formula; symmetry; case; functional; result
tetragonal HfZrTi2Ni2Ru2; P-4m2; -; r2SCAN meta-GGA; "C33 217.7 GPa; C44 57.47 GPa; polycrystalline Poisson's ratio ν (Hill average) 0.390; polycrystalline P-wave velocity 5.096 km/s; v_t (polycrystal) 2.168 km/s; Debye temperature from elastic constants 293.5 K"
tetragonal Ta3MnFe2; P4/mmm; -; r2SCAN meta-GGA; "C33 350.0 GPa; C44 85.83 GPa; polycrystalline Poisson's ratio ν (Hill average) 0.311; polycrystalline P-wave velocity 5.062 km/s; v_t (polycrystal) 2.649 km/s; Debye temperature from elastic constants 362.6 K"
tetragonal Ti4AuTl3; P4/mmm; -; DFT (PBEsol); "C33 155.4 GPa; C44 76.65 GPa; polycrystalline Poisson's ratio ν (Hill average) 0.304; polycrystalline P-wave velocity 4.013 km/s; v_t (polycrystal) 2.128 km/s; Debye temperature from elastic constants 268.0 K"
CaIn2Bi; P4/mmm; -; DFT (PBEsol); "C33 52.05 GPa; C44 13.34 GPa; polycrystalline Poisson's ratio ν (Hill average) 0.356; polycrystalline P-wave velocity 2.806 km/s; v_t (polycrystal) 1.325 km/s; Debye temperature from elastic constants 148.0 K"
tetragonal Ta4BC; P4/mbm; -; DFT (PBEsol); "C33 454.1 GPa; C44 155.8 GPa; polycrystalline Poisson's ratio ν (Hill average) 0.240; polycrystalline P-wave velocity 5.640 km/s; v_t (polycrystal) 3.300 km/s; Debye temperature from elastic constants 462.9 K"
tetragonal Ti4CoRh; P4/mmm; -; r2SCAN meta-GGA; "C33 241.7 GPa; C44 87.46 GPa; polycrystalline Poisson's ratio ν (Hill average) 0.291; polycrystalline P-wave velocity 6.423 km/s; v_t (polycrystal) 3.487 km/s; Debye temperature from elastic constants 473.1 K"
hexagonal HfZr5S6; P-62m; -; r2SCAN meta-GGA; "C33 228.2 GPa; C44 77.39 GPa; polycrystalline Poisson's ratio ν (Hill average) 0.302; polycrystalline P-wave velocity 5.870 km/s; v_t (polycrystal) 3.126 km/s; Debye temperature from elastic constants 384.7 K"
tetragonal Lu2Pt5Si2; P4/mmm; -; HSE06 hybrid DFT; "C33 291.1 GPa; C44 96.40 GPa; polycrystalline Poisson's ratio ν (Hill average) 0.331; polycrystalline P-wave velocity 4.171 km/s; v_t (polycrystal) 2.096 km/s; Debye temperature from elastic constants 273.9 K"
tetragonal CsRbCa2Bi2; P4mm; -; DFT (PBEsol); "C33 26.41 GPa; C44 5.94 GPa; polycrystalline Poisson's ratio ν (Hill average) 0.279; polycrystalline P-wave velocity 2.509 km/s; v_t (polycrystal) 1.390 km/s; Debye temperature from elastic constants 131.8 K"
rhombohedral BaGeO3; R-3m; in the unit cell of BaSiO3; r2SCAN meta-GGA; "C33 463.2 GPa; C44 82.03 GPa; polycrystalline Poisson's ratio ν (Hill average) 0.284; polycrystalline P-wave velocity 6.820 km/s; v_t (polycrystal) 3.743 km/s; Debye temperature from elastic constants 545.0 K"
SrCu3Al2; P6/mmm; -; DFT (PBEsol); "C33 157.3 GPa; C44 56.12 GPa; polycrystalline Poisson's ratio ν (Hill average) 0.331; polycrystalline P-wave velocity 4.762 km/s; v_t (polycrystal) 2.391 km/s; Debye temperature from elastic constants 312.2 K"
tetragonal MgTl2CdF6; P4/mmm; -; GAM; "C33 91.36 GPa; C44 21.73 GPa; polycrystalline Poisson's ratio ν (Hill average) 0.316; polycrystalline P-wave velocity 3.736 km/s; v_t (polycrystal) 1.937 km/s; Debye temperature from elastic constants 253.2 K"
rhombohedral COSe; R3m; -; rVV10; "C33 42.81 GPa; C44 3.07 GPa; polycrystalline Poisson's ratio ν (Hill average) 0.273"
tetragonal Bi3O4Cl; P4/mmm; -; DFT (PBEsol); "C33 86.85 GPa; C44 17.68 GPa; polycrystalline Poisson's ratio ν (Hill average) 0.305; polycrystalline P-wave velocity 3.613 km/s; v_t (polycrystal) 1.913 km/s; Debye temperature from elastic constants 246.9 K"
tetragonal Sc4CAs2; I4/mmm; in the unit cell of Sc4CSb2; r2SCAN meta-GGA; "C33 87.92 GPa; C44 37.15 GPa; polycrystalline Poisson's ratio ν (Hill average) 0.146; polycrystalline P-wave velocity 5.232 km/s; v_t (polycrystal) 3.368 km/s; Debye temperature from elastic constants 399.4 K"
Rb5CuO2Te; P4/mmm; on the lattice of Cs5CuO2Te; DFT (PBEsol); "C33 24.22 GPa; C44 5.76 GPa; polycrystalline Poisson's ratio ν (Hill average) 0.239; polycrystalline P-wave velocity 2.496 km/s; v_t (polycrystal) 1.461 km/s; Debye temperature from elastic constants 145.5 K"